{"formula": "the gas-phase protolysis CrO2Cl2 + HI → CrO2ClI + HCl", "xc": "ωB97X-D3(BJ)", "activation entropy at 298 K and 1 bar relative to the separated reactants on the singlet surface [J/(mol K)]": -141.6, "zero-point energy of the singlet transition state relative to the separated reactants [kJ/mol]": -2.1}
{"formula": "the gas-phase reaction Zr(NiPr2)(OMe)3 → ZrH(OMe)3 + iPrN=CMe2", "xc": "PBE0-D3(BJ)", "remark": "not checked against measurements; the saddle lies below the separated products", "one-step entropy change on activation at 298 K and 1 bar [J/(mol K)]": -26}
{"formula": "gas-phase abstraction by O from Cu(N,N'-dimethylacetamidinate), giving Cu(CH3NC(CH3)NCH2) + OH", "case": "Me-amd: N,N'-dimethylacetamidinate", "xc": "ωB97X-D3(BJ)", "S(TS) − S(separated reactants) at 298 K and 1 bar on the triplet path [J/(mol K)]": -142.0, "ΔE_ZPE (triplet TS minus separated reactants) [kJ/mol]": -8.4}
{"formula": "gas-phase abstraction by NH2 from Cu(N,N'-dimethylacetamidinate), giving Cu(CH3NC(CH2)NCH3) + NH3", "case": "Me-amd: N,N'-dimethylacetamidinate", "xc": "ωB97X-D3(BJ)", "ΔS‡ (298 K, 1 bar, doublet path, vs. separated reactants) [J/(mol K)]": -186.5, "ΔE_ZPE (doublet TS minus separated reactants) [kJ/mol]": 4.6}
{"formula": "gas-phase oxidative addition of HI at Ir(hfac)(CO)2 to form IrH(hfac)I(CO)2", "case": "hfac: hexafluoroacetylacetonate", "xc": "ωB97X-D3(BJ)", "activation entropy at 298 K and 1 bar relative to the separated reactants on the singlet surface [J/(mol K)]": -150.6, "zero-point energy of the singlet transition state relative to the separated reactants [kJ/mol]": 2.7}
{"formula": "gas-phase reaction Mo(OH)2F4 + H2O → Mo(OH)3F3 + HF", "xc": "ωB97X-D3(BJ)", "activation entropy at 298 K and 1 bar relative to the separated reactants on the singlet surface [J/(mol K)]": -168.0, "zero-point energy of the singlet transition state relative to the separated reactants [kJ/mol]": 9.0}
{"formula": "exchange reaction SiHBr3(g) + SiH4(g) → SiH2Br2(g) + SiH3Br(g)", "xc": "ωB97X-D3(BJ)", "activation entropy at 298 K and 1 bar relative to the separated reactants on the singlet surface [J/(mol K)]": -130.4, "zero-point energy of the singlet transition state relative to the separated reactants [kJ/mol]": 5.2}
{"formula": "gas-phase silyl group transfer between VCl4 and Si2Cl6 producing V(SiCl3)Cl3 and SiCl4", "xc": "ωB97X-D3(BJ)", "ΔS‡ (298 K, 1 bar, doublet path, vs. separated reactants) [J/(mol K)]": -190.1, "ΔE_ZPE (doublet TS minus separated reactants) [kJ/mol]": 2.4}
{"formula": "abstraction reaction Si(OCH3)4 + OH → Si(OCH2)(OCH3)3 + H2O in the gas phase", "xc": "ωB97X-D3(BJ)", "ΔS‡ (298 K, 1 bar, doublet path, vs. separated reactants) [J/(mol K)]": -136.2, "ΔE_ZPE (doublet TS minus separated reactants) [kJ/mol]": -2.7}